DFT results

AgCd2InSe4 (Pmn21), temperature: 300, carriers: electrons, doping: 19
functional: r²SCAN
electrons' deformation potential: 4.2 eV
electronic permittivity, as AMSET was given it: 7.1

platinum(II) iodide (P2₁/c), temperature: 300, carriers: electrons, doping: 19
functional: r²SCAN
electrons' deformation potential: 1.6 eV
electronic permittivity, as AMSET was given it: 7.8

Th3P4 (I-43d)
functional: strained cells' levels (r2SCAN, without spin-orbit coupling)
electrons' deformation potential: 4.7 eV

InAlTeO6 (P312), temperature: 300, carriers: electrons, doping: 19
functional: r²SCAN
electrons' deformation potential: 8.6 eV
electronic permittivity, as AMSET was given it: 3.8
static permittivity, as AMSET was given it: 10.4
polar phonon's effective energy: 60 meV
longitudinal modulus, as AMSET was given it: 304 GPa

AgScTe₂ (R3̄m), temperature: 600, bands: hse06, carriers: electrons, doping: 19
functional: strained cells' levels (r2SCAN, without spin-orbit coupling)
electrons' deformation potential: 1.7 eV

RbGaSbH (P3m1), temperature: 300, bands: hse06, carriers: electrons, doping: 19
functional: strained cells' levels (r2SCAN, without spin-orbit coupling)
electrons' deformation potential: 6.4 eV

KGaSbH (Pmn2₁), temperature: 300, bands: hse06, carriers: electrons, doping: 19
functional: strained cells' levels (r2SCAN, without spin-orbit coupling)
electrons' deformation potential: 4.7 eV

HgZn₄Te₅ (Imm2), temperature: 300, bands: hse06, carriers: electrons, doping: 19
functional: strained cells' levels (r2SCAN, without spin-orbit coupling)
electrons' deformation potential: 6.9 eV